Simulation summary

Task: estimate the HSE06 result for an As• defect bonded to one each of Al, Ga and In near the Al2O3/In0.5Ga0.5As(001) (As-terminated) interface (1.1 Å into the In0.5Ga0.5As from interface 1, the upper As-terminated (001) face of In0.5Ga0.5As against Al2O3, total charge 0, reaction: As-H + H′2 → As-H′ + HH′) (remark: one path at one site in one model; an end point may not be fully relaxed; not checked against measurements).
Answer: ΔE_rxn 0.00 eV

Q: What does HSE06 give for an O vacancy near the interface of SiO2 on Si0.75Ge0.25(001) strained to Si (0.1 Å into the amorphous SiO2 from interface 1, total charge +1, reaction: Si-H-Si → Si-Si + H on a nearby anion) (remark: one path at one site in one model; not checked against measurements)?
A: The ΔE_rxn is 0.72 eV.

Task: estimate the r2SCAN result for threefold-coordinated Si atom bonded to two Si and one O, close to the HfSiO4/Si(001) interface (0.6 Å into the Si from interface 2, the lower (001) face of Si against HfSiO4, total charge 0, reaction: Si-Cl + H2O → Si-OH + HCl) (remark: one path at one site in one model; not checked against measurements).
Answer: ΔE_rxn 1.38 eV

Task: estimate the r2SCAN result for a regular Si-O bond near the interface of amorphous HfO2 on amorphous SiO2 (1.3 Å into the amorphous SiO2 from interface 1, total charge 0, reaction: among the atoms of Si-O + HCl, a step that breaks Cl-H and forms O-H and Si-Cl) (remark: one path at one site in one model; not checked against measurements).
Answer: ΔE_rxn 2.54 eV

Task: estimate the r2SCAN result for the Si dangling bond with one O and two C back-bonds close to the interface between a SiO2 overlayer and 3C-SiC(001) (0.8 Å into the 3C-SiC from interface 1, total charge 0, reaction: Si• + H2 → Si-H + H) (remark: one path at one site in one model; the reactants have a lower arrangement; the products have a lower arrangement; the same calculation in HSE06 missed its lab check).
Answer: ΔE_rxn 0.67 eV

Q: What does r2SCAN give for an intact Si–O bond near the interface between HfO2 and Si(001) (0.4 Å into the Si from interface 1, the upper (001) face of Si against HfO2, total charge 0, reaction: among the atoms of Si-O + HF, a step that breaks Si-O, Hf-O, O-Hf, O-H, Hf-F, Hf-O, O-Hf, Hf-O and Hf-F and forms Si-F, O-H, O-Hf, O-Hf, Hf-O, Hf-O and O-Hf) (remark: one path at one site in one model; may include a change elsewhere in the stack; not checked against measurements)?
A: The ΔE_rxn is 2.28 eV.

Task: estimate the HISS result for oxygen vacancy near the GeO2/Ge(001) interface (1.9 Å into the amorphous GeO2 from interface 1, total charge 0, reaction: Ge-Ge + H2O → Ge-OH + H-Ge) (remark: one path at one site in one model; may include a change elsewhere in the stack; the products have a lower arrangement; not checked against measurements).
Answer: ΔE_rxn 0.78 eV

Task: estimate the LC-ωPBE result for a Si dangling bond (backed by two Si and one Ge, a centre of the Pb family) near the interface of SiO2 on pseudomorphic Si0.5Ge0.5(001) with the in-plane lattice constant of Si (0.9 Å into the Si0.5Ge0.5 from interface 1, total charge 0, reaction: Si• + HF → Si-F + H) (remark: one path at one site in one model; the released atom ends up bonded, not free; an end point may not be fully relaxed; the path dips below its end; not checked against measurements).
Answer: ΔE_rxn -0.01 eV

Q: What does r²SCAN+rVV10 give for a Sb_2O≡Ga• centre near the interface of Al2O3 on Ga-terminated GaSb(001) (0.2 Å into the GaSb from interface 1, the upper cation-terminated (001) face of GaSb against Al2O3, total charge 0, reaction: Ga• + HF → Ga-F + H) (remark: one path at one site in one model; the released atom ends up bonded, not free; an end point may not be fully relaxed; the path dips below its start; the path dips below its end; the reactants have a lower arrangement; the products have a lower arrangement; not checked against measurements)?
A: The ΔE_rxn is -0.21 eV.

Task: estimate the r2SCAN result for a normal Al-O bond in the near-interface region of Al2SiO5 on GaN(0001) (1.4 Å into the amorphous Al2SiO5 from interface 1, the Ga face, (0001), of GaN against Al2SiO5, total charge 0, reaction: among the atoms of Al-O + HF, a step that breaks O-H, O-Al, O-Al, Al-F, Al-O and Al-F and forms O-H, Al-O, Al-F and Al-O) (remark: one path at one site in one model; an end point may not be fully relaxed; the path dips below its end; not checked against measurements).
Answer: ΔE_rxn 0.36 eV

Q: What does HSE06 give for threefold-coordinated Ge atom bonded to two Ge and one O, close to the SiO2/Ge(001) interface (0.6 Å into the Ge from interface 1, total charge 0, reaction: Ge• + HCl → Ge-Cl + H) (remark: one path at one site in one model; the released atom ends up bonded, not free; an end point may not be fully relaxed; may include a change elsewhere in the stack; the path dips below its start; not checked against measurements)?
A: The ΔE_rxn is 0.60 eV.

Q: What does RPBE give for an interfacial Si dangling bond (O₂Si back-bonds) at the Si(110)/SiO2 interface (1.4 Å into the amorphous SiO2 from interface 1, total charge 0, reaction: Si-F + H2O → Si-OH + HF) (remark: one path at one site in one model; the products have a lower arrangement; not checked against measurements)?
A: The ΔE_rxn is 1.32 eV.

Task: estimate the RPBE result for an O vacancy near the interface of SiO2 deposited on the polar faces of GaN (3.0 Å into the amorphous SiO2 from interface 1, the Ga face, (0001), of GaN against SiO2, total charge 0, reaction: among the atoms of Si-Si + a free H atom, a step that breaks Ga-O and forms Si-H) (remark: one path at one site in one model; the start was held apart, and is no minimum; not checked against measurements).
Answer: ΔE_rxn -0.57 eV

Task: estimate the HSE06 result for a regular O atom near the interface of amorphous SiO2 on rutile SnO2(101) (1.9 Å into the amorphous SiO2 from interface 1, total charge +1, reaction: O-H → H on another O, sought towards the channel's middle) (remark: one path at one site in one model; not checked against measurements).
Answer: ΔE_rxn 0.75 eV

Task: estimate the RPBE result for a Si dangling bond (backed by one Ge, one O and one Si) near the interface of HfO2/SiO2 on Si0.5Ge0.5(001) strained to Si (0.7 Å into the Si0.5Ge0.5 from interface 1, the upper (001) face of Si0.5Ge0.5 against SiO2, total charge 0, reaction: among the atoms of Si• + H2S, a step that breaks Ge-Si, Hf-S and S-H and forms Si-H and Si-S) (remark: one path at one site in one model; not checked against measurements).
Answer: ΔE_rxn -0.06 eV

Q: What does HSE06 give for a Ga DB backed by three N atoms near the interface of SiO2 with the polar faces of Al0.25Ga0.75N (0.6 Å into the Al0.25Ga0.75N from interface 1, the metal face, (0001), of Al0.25Ga0.75N against SiO2, total charge 0, reaction: among the atoms of Ga-H + H′2, a step that breaks Ga-H and H-H and forms Ga-O and H-H) (remark: one path at one site in one model; the H2 is bound to the site; the products have a lower arrangement; not checked against measurements)?
A: The ΔE_rxn is 0.52 eV.